Calculated properties

saddle point for S migration into the Si-terminated (011) surface of PtSi, b < a < c setting, 1.3 S/nm², between the best surface site and the best site within 2.37 Å of the surface by rev-vdW-DF2 (remark: the saddle leads to a state with a displaced host atom) => maximum displacement of the host atoms 1.53 angstrom, host deformation energy 3.61 eV
Ru(10-11) with subsurface interstitial B, 1.5 boron atoms per nm², in the most stable of the sites lying up to 2.15 Å under the surface by rev-vdW-DF2 (remark: a host atom moved far off its site) => maximum displacement of the host atoms 1.27 angstrom, host deformation energy 1.94 eV
atomic boron adsorbed on the Co–Si-terminated (110) surface of CoSi2, B at its most stable site, 1.2 atoms/nm² by rev-vdW-DF2 => maximum displacement of the host atoms 0.36 angstrom, host deformation energy 0.42 eV
the transition state for diffusion of O into the Al/Rh-terminated RhAl(110) surface, 1.3 O atoms/nm², between its most stable site up to 2.15 Å deep and that 2.15 to 4.3 Å deep by rev-vdW-DF2 => maximum displacement of the host atoms 0.33 angstrom, host deformation energy 1.57 eV
subsurface Cl interstitial at the Al-terminated NiAl(100) surface, most stable subsurface site at depths of 2.15 to 4.3 Å, 1.5 Cl per nm² by rev-vdW-DF2 (remark: a host atom moved far off its site; metastable, as a structure with a displaced host atom lies over 1 eV lower) => maximum displacement of the host atoms 1.39 angstrom, host deformation energy 3.87 eV
Pt(111) with subsurface interstitial O, oxygen overlayer of 4.2 atoms/nm² (2 per cell), most loosely bound atom at its most stable interstitial site within a depth of 2.15 Å, others left adsorbed by rev-vdW-DF2 => maximum displacement of a substrate atom due to all O atoms in the supercell 0.59 angstrom, E_strain of the host lattice (whole cell, due to all O atoms) 1.76 eV
atomic F on the Al/Ru-terminated RuAl(110) surface, the most weakly bound atom of an adsorbed layer of 5.3 F atoms/nm² (4 per cell), with the others left on the surface, most stable site by rev-vdW-DF2 => maximum displacement of a substrate atom due to all F atoms in the supercell 0.22 angstrom, E_strain of the host lattice (whole cell, due to all F atoms) 0.70 eV
transition state for diffusion of F into the Si-terminated hexagonal MoSi2(10-11) surface, weakest-bound atom of a 9.8 atoms/nm² F adlayer (7 per supercell), between its preferred adsorption site and its preferred subsurface site in the top 2.15 Å, others still adsorbed by rev-vdW-DF2 (remark: a whole plane shifted sideways, so it may depend on the slab's size; the saddle leads to a state with another adatom moved) => maximum displacement of a substrate atom due to all F atoms in the supercell 1.49 angstrom, E_strain of the host lattice (whole cell, due to all F atoms) 4.46 eV